Computed values

| compound | space group | system | functional | result |
|---|---|---|---|---|
| orthorhombic IrO4W | Cmmm | -1.6% uniaxial strain along [010] | LDA | maximum distance from Ir to its first-shell neighbors 1.999 Å; strain averaged over the two transverse directions 0.369 % |
| orthorhombic IrMoO5 | Amm2 | - | r²SCAN | maximum distance from Ir to its first-shell neighbors 2.056 Å |
| Ti3IrSi4 | Pm | +0.8% biaxial strain in the (001) plane | r²SCAN | maximum distance from Ir to its first-shell neighbors 2.672 Å; strain perpendicular to the (001) plane -0.927 % |
| orthorhombic Ir2NbO8Ru | Cmm2 | -0.5% biaxial strain in the (001) plane | PBEsol | maximum distance from Ir to its first-shell neighbors 2.065 Å; strain perpendicular to the (001) plane 0.514 % |
| orthorhombic CaIrOS2 | Cmcm | at 7.5 GPa | r²SCAN | maximum distance from Ir to its first-shell neighbors 2.322 Å; ΔV/V0 -6.783 % |
| monoclinic Ir2LiNaO4 | P2/m | +1.2% biaxial strain in the (010) plane | PBE | maximum distance from Ir to its first-shell neighbors 2.113 Å; strain perpendicular to the (010) plane -0.714 % |
| orthorhombic Al8Cu3Ir | C222 | - | r²SCAN | maximum distance from Ir to its first-shell neighbors 2.568 Å |
| orthorhombic AgCuInIr | Pmmm | -0.75% biaxial strain in the (001) plane | r²SCAN | maximum distance from Ir to its first-shell neighbors 2.867 Å; strain perpendicular to the (001) plane 0.834 % |
| Na2IrO3 | C2/m | +2.25% uniaxial strain along [100] | PBE | maximum distance from Ir to its first-shell neighbors 2.074 Å; strain averaged over the two transverse directions -0.660 % |
| orthorhombic B2FeIr2Mo | Pmn2_1 | -2% biaxial strain in the (010) plane | PBEsol | maximum distance from Ir to its first-shell neighbors 2.326 Å; strain perpendicular to the (010) plane 2.737 % |
| orthorhombic CoIrRuW | Pmmm | +1.5% uniaxial strain along [100] | PBEsol | maximum distance from Ir to its first-shell neighbors 2.674 Å; strain averaged over the two transverse directions -0.486 % |
| orthorhombic IrNiSi2Ti2 | Pmn2_1 | +3% biaxial strain in the (100) plane | r²SCAN | maximum distance from Ir to its first-shell neighbors 2.440 Å; strain perpendicular to the (100) plane -3.162 % |